Simulation summary

beta-silicon nitride, ε_biax = +1.5% in the (11-20) plane by PBEsol -> electron effective mass 0.50 mₑ; vs experiment: Si3N4 (amorphous): electron mass 0.5 m_e (film, approximate value)
LiOH (lithium hydroxide) (space group P4/nmm), ε_biax = -2% in the (001) plane by HSE06@PBE -> calculated band-gap energy 6.34 eV